Computed values

According to DFT (r2SCAN), intermetallic PtAuGa (Imm2) has a Fermi-level DOS projected onto Pt 5d orbitals (per eV per Pt atom) of 0.29, a Fermi-level DOS projected onto Au 5d orbitals (per eV per Au atom) of 0.097, a Fermi-level DOS projected onto Ga 4s orbitals (per eV per Ga atom) of 0.094 and a Fermi-level DOS projected onto Ga 4p orbitals (per eV per Ga atom) of 0.37.
At the DFT (r2SCAN) level, intermetallic Ta₃Mo₂Mn (Cmmm) shows a Fermi-level DOS projected onto Ta 5d orbitals (per eV per Ta atom) of 0.29, a Fermi-level DOS projected onto Mo 4d orbitals (per eV per Mo atom) of 0.68 and a Fermi-level DOS projected onto Mn 3d orbitals (per eV per Mn atom) of 0.69.
At the DFT (r2SCAN) level, the calcium palladium arsenide CaPd₅As₂ (Immm) shows a Fermi-level DOS projected onto Ca 3d orbitals (per eV per Ca atom) of 0.33, a Fermi-level DOS projected onto Pd 4d orbitals (per eV per Pd atom) of 0.52, a Fermi-level DOS projected onto As 4s orbitals (per eV per As atom) of 0.030 and a Fermi-level DOS projected onto As 4p orbitals (per eV per As atom) of 0.76.
At the r2SCAN+U level, the strontium iron tin oxide Sr₃FeSn₂O₉ (P-3m1) shows a Fermi-level DOS projected onto Sr 4d orbitals (per eV per Sr atom) of 0.001, a Fermi-level DOS projected onto Fe 3d orbitals (per eV per Fe atom) of 0.20, a Fermi-level DOS projected onto Sn 5s orbitals (per eV per Sn atom) of 0.004, a Fermi-level DOS projected onto Sn 5p orbitals (per eV per Sn atom) of 0.010 and a Fermi-level DOS projected onto O 2p orbitals (per eV per O atom) of 0.081.
According to DFT (r2SCAN), Ca2Cu7In12 (P-3) has a Fermi-level DOS projected onto Ca 3d orbitals (per eV per Ca atom) of 0.29, a Fermi-level DOS projected onto Cu 3d orbitals (per eV per Cu atom) of 0.074, a Fermi-level DOS projected onto In 5s orbitals (per eV per In atom) of 0.087 and a Fermi-level DOS projected onto In 5p orbitals (per eV per In atom) of 0.34.
At the DFT (r2SCAN) level, intermetallic Mg₃Cu₄Ga₄ (Immm) shows a Fermi-level DOS projected onto Cu 3d orbitals (per eV per Cu atom) of 0.068, a Fermi-level DOS projected onto Ga 4s orbitals (per eV per Ga atom) of 0.077 and a Fermi-level DOS projected onto Ga 4p orbitals (per eV per Ga atom) of 0.38.
At the DFT (r2SCAN) level, V3Ni2Rh3 (Immm) shows a Fermi-level DOS projected onto V 3d orbitals (per eV per V atom) of 1.02, a Fermi-level DOS projected onto Ni 3d orbitals (per eV per Ni atom) of 0.56 and a Fermi-level DOS projected onto Rh 4d orbitals (per eV per Rh atom) of 0.45.
According to DFT (r2SCAN), the yttrium scandium arsenide Y₃ScAs₄ (Cmmm) has a Fermi-level DOS projected onto Y 4d orbitals (per eV per Y atom) of 0.086, a Fermi-level DOS projected onto Sc 3d orbitals (per eV per Sc atom) of 0.093, a Fermi-level DOS projected onto As 4s orbitals (per eV per As atom) of 0.00 and a Fermi-level DOS projected onto As 4p orbitals (per eV per As atom) of 0.069.
At the DFT (r2SCAN) level, the titanium silicide Ti₃Si (I-4) shows a Fermi-level DOS projected onto Ti 3d orbitals (per eV per Ti atom) of 1.03 and a Fermi-level DOS projected onto Si 3p orbitals (per eV per Si atom) of 0.13.
According to DFT (r2SCAN), Zr5In4 (P63/mcm) has a Fermi-level DOS projected onto Zr 4d orbitals (per eV per Zr atom) of 1.08, a Fermi-level DOS projected onto In 5s orbitals (per eV per In atom) of 0.018 and a Fermi-level DOS projected onto In 5p orbitals (per eV per In atom) of 0.30.
According to DFT (r2SCAN), intermetallic Hf₃TaRh₂ (P4/mmm) has a Fermi-level DOS projected onto Hf 5d orbitals (per eV per Hf atom) of 0.46, a Fermi-level DOS projected onto Ta 5d orbitals (per eV per Ta atom) of 0.75 and a Fermi-level DOS projected onto Rh 4d orbitals (per eV per Rh atom) of 0.36.
At the DFT (r2SCAN) level, CeIrSi3 (I4mm) shows a Fermi-level DOS projected onto Ce 5d orbitals (per eV per Ce atom) of 0.19, a Fermi-level DOS projected onto Ce 4f orbitals (per eV per Ce atom) of 0.71, a Fermi-level DOS projected onto Ir 5d orbitals (per eV per Ir atom) of 0.18 and a Fermi-level DOS projected onto Si 3p orbitals (per eV per Si atom) of 0.13.